Computed values

A Hf atom (in C6H18HfN3; bonded to 3 N, and to 2 O of the surface) of reacted Hf(NMe2)4 (split into C6H18HfN3 (on Hf and O) and C2H7N (with H from the slab, with no bond to the surface)) on hydroxyl-covered monoclinic HfO2(-111) with OH densities of 2.3 nm⁻² (terminal) and 2.3 nm⁻² (bridging) (adsorbed at a surface density of 0.76 × 10¹⁴ per cm²) was studied in PBEsol ΔSCF on r2SCAN+rVV10 geometries (remark: its lab check passed, but had no case like this; other products may be lower; less sure for a transition metal in a compound), where its core-level Hf 4f7/2 binding-energy shift (relative to the substrate's own line) equals -0.70 eV.